{"compound": "rhombohedral Pd₂NiSi₄", "space_group": "R3̄m", "method": "PBEsol", "volume per atom [Å³ per atom]": 14.6}
{"compound": "orthorhombic Sn₄Ge₃Si₃", "space_group": "Imm2", "system": "-3% biaxial strain parallel to (001)", "method": "GFN1-xTB (tight binding)", "volume per atom [Å³ per atom]": 26.1}
{"compound": "orthorhombic Ca₄AgAuO₆", "space_group": "Cmcm", "system": "P = 20 GPa", "method": "PBEsol", "volume per atom [Å³ per atom]": 11.6}
{"compound": "monoclinic Ag₂CaSiSSe₃", "space_group": "Cm", "method": "PBEsol", "volume per atom [Å³ per atom]": 24.4}